{"formula": "single-layer CuInP2S6 with the CuInP2S6 structure", "case": "at +1% biaxial strain, uniform polarization reversal at fixed lattice, at the transition state", "xc": "r²SCAN+rVV10", "remark": "not checked against measurements", "shortest In-S distance (In with 6 neighbors) [Å]": 2.59, "longest In-S distance (In with 6 neighbors) [Å]": 2.79, "shortest Cu-S distance (Cu with 6 neighbors) [Å]": 2.32, "longest Cu-S distance (Cu with 6 neighbors) [Å]": 3.27}